Simulation summary

GaO (space group Pbca) was studied in DFT-HSE06, where its theoretical energy gap equals 2.94 eV.